DFT results

At the PET-OMat-S (machine-learned potential) level, Na2VI3F (Immm) shows a volume per atom of 29.8 Å³/atom.
At the mBJ level, SrPbO$_2$ (Pmc2$_1$, #26) shows a hole conductivity effective mass (directional harmonic mean) of 0.462 mₑ.
At the BEEF-vdW level, FeIr$_2$Cd$_3$ (P4/mmm, #123) (at the lattice parameters of FeIr$_2$Al$_3$) shows a lowest optical-branch frequency at the BZ center (negative for an imaginary mode) of 120.2 1/cm.
At the SevenNet-0 (machine-learned potential) level, Sc3Ga (Pm-3m) shows a volume per atom of 21.3 Å³/atom.
At the PBEsol level, BaMgAlSn$_2$ (I-4m2, #119) shows a lowest optical-branch frequency at the BZ center (negative for an imaginary mode) of 47.05 1/cm.
At the HISS level, LuInV$_2$O$_8$ (I-4m2, #119) shows a calculated lowest direct band-gap energy E$_{dir}$ of 5.214 eV.
At the HSE06 level, WIr2Cu (I4/mmm) (remark: without LO-TO splitting) shows a top zone-centre optical mode of 225 1/cm.
According to r2SCAN, RuNiGaMg (Pmmm, #47) has a volume per atom of 13.3 Å³/atom.
At the HSE06 level, MgZn$_5$O$_6$ (P-3m1, #164) (uniaxial [0001] strain of -0.5%) shows a calculated bandgap of 3.15 eV.
According to r²SCAN+D3(BJ)-ATM, ordered CdSe$_{0.125}$Te$_{0.875}$ (P-4m2, #115) has a hole conductivity effective mass (directional harmonic mean) of 0.213 mₑ.
At the PET-OMat-S (machine-learned potential) level, GaBNSb (P3m1, #156) ((0001)-plane biaxial strain: +3.6%) shows a volume per atom of 16.6 Å³/atom.
At the PBEsol level, TiPtRhZn (I-4m2, #119) (remark: without LO-TO splitting) shows a top zone-centre optical mode of 253 1/cm.
At the HSE06 level, Sr$_8$N$_4$Se (F-43m, #216) shows a calculated density of 3.776 g/cm^3, a mean distance to the closest neighbouring atom of 2.663 angstrom, a unit cell dimension a of 11.37 angstrom and an average distance d$_{avg}$ from Sr to the 3 nearest atoms of 2.646 angstrom.
At the HSE06+BSE level, RbLiS (F-43m, #216) shows a ground-state direct-exciton binding energy of 0.607 eV, an excitation energy of the lowest-lying bright excitonic state of 2.885 eV and a n$_{BSE}$(589 nm) of 2.339.
At the GW (G₀W₀@r²SCAN) level, rock-salt MgO shows a calculated lowest direct band-gap energy E$_{dir}$ of 7.636 eV. When it is measured, the band gap is 7.8 eV (magnesia).
According to PBEsol, Au2AgCoIn2 (P-4m2, tetragonal) (remark: not the ground state) has a volume per atom of 20.2 Å³/atom.
According to PET-MAD-S 1.6 (machine-learned potential), HfSnO$_4$ (Cmmm, #65) ((100)-plane biaxial strain: -2.25%) has a volume per atom of 11.9 Å³/atom.
According to MACE-MPA-0 (machine-learned potential), Cd$_3$Be$_2$S$_4$Se (R3m, #160) (remark: without LO-TO splitting) has a top zone-centre optical mode of 584 1/cm.
At the r2SCAN level, Zn2GaAl (C2/m) shows a volume per atom of 15.5 Å³/atom.
At the HSE06 level, Ba$_2$N$_2$Br (C2/c, #15) (uniaxial [100] strain of -0.8%) shows a calculated bandgap of 0.00 eV.
At the HSE06 level, Ti$_3$CuZn$_2$ (P4/mmm, #123) shows an E$_{form}$ of -0.17 eV atom⁻¹.
According to HSE06, FrCsAt$_2$ (P4/mmm, #123) ((001)-plane biaxial strain: -0.8%) has a calculated bandgap of 3.56 eV.
According to r2SCAN, Ca$_2$MgVO$_4$ (Cmmm, #65) (remark: not the ground state) has an E$_{form}$ of -2.76 eV atom⁻¹.
At the HSE06 level, In3Al2P2As3 (R3m) shows a calculated lowest direct band-gap energy E$_{dir}$ of 1.372 eV.